DFT results

crystal	symmetry	case	theory	remark	electron work function [eV]
Ag5Cu	-	(010) film, about 8 Å thick ({11-20} on the underlying hexagonal axes)	DFT (r2SCAN)	-	4.19
Ta4Ga2C	-	(100) film, about 7 Å thick (on the ordered crystal's own axes), with Zr for the outermost Ta	DFT (PBEsol)	-	3.93
Sc2SbTe	No. 166	(11-20) facet, 4.1-Å-thick slab	HISS	-	3.48
Pt5W	No. 65	(100) facet, 7.8-Å-thick slab	r2SCAN+SOC	-	5.37
Sn4Cu2Ag	-	slab model of the (10-11) surface, slab thickness of about 7 Å, indexed in the ordered cell, Sn atoms nearest the surface replaced with In	DFT-LDA	-	4.09
Cu2YLiP2	-	slab model of the (10-10) surface, ≈14 Å thick, Cu → Au substitution at the outermost Cu sites	DFT (PBEsol)	-	4.44
Al3IrNb2	-	slab model of the (10-10) surface, slab thickness of about 9 Å, indexed in the ordered cell, Al atoms nearest the surface replaced with Co	HISS	doubtful	3.96
Pd5Rh	No. 65	(010) facet, 11.6-Å-thick slab	r2SCAN+D3(BJ)-ATM	-	5.03
NbYSi	No. 129	(100) facet, 5.9-Å-thick slab	DFT (r2SCAN)	-	3.66
MoTiSe4	-	free-standing 2D crystal	HSEsol	-	6.06
Ti4SiC2S	No. 187	(11-20) facet, 4.6-Å-thick slab	hybrid DFT (HSE06)	-	3.60
InPd2Hf	-	slab model of the (110) surface, ≈10 Å thick, In → Al substitution at the outermost In sites	DFT (PBEsol)	-	4.29
MgRh2	P63/mmc	(10-10) surface, 4.4 Å film	r2SCAN+rVV10	-	4.20
Pd3Pt	No. 187	(11-20) facet, 5.5-Å-thick slab	DFT (PBEsol)	-	5.26
NiRhY3	No. 11	(010) facet, 5.9-Å-thick slab	DFT (r2SCAN)	-	2.68
Sc2Al3Ge2	-	(100) film, about 10 Å thick (on the ordered crystal's own axes), with In for the outermost Al	DFT (r2SCAN)	-	4.13
Rh8V	-	slab model of the (100) surface, slab thickness ca. 8 Å, Miller indices {110} referred to the underlying cubic lattice	hybrid DFT (HSE06)	-	4.27
HgMnTe2	No. 166	(11-20) facet, 7.6-Å-thick slab	DFT (r2SCAN)	-	4.59
IrRu2O6	-	slab model of the (0001) surface, t_film ≈ 8 Å, surface ∥ parent {111}_cubic, outermost O → S	PBEsol+SOC	-	5.04
Sr2Ag	Pnma	(100) surface, 8.8 Å film	vdW-DF3-opt1	-	2.85
PtRuP	-	slab model of the (110) surface, ≈8-Å-thick layer	vdW-DF-cx	-	4.98
Ga2TaTi3C2	No. 156	(11-20) facet, 6.1-Å-thick slab	DFT (r2SCAN)	-	3.30
hafnium diantimonide (HfSb2)	No. 140	(101) facet, 4.5-Å-thick slab	r2SCAN+SOC	-	4.55
AuO	No. 15	(001) facet, 10.2-Å-thick slab	mBEEF	-	6.08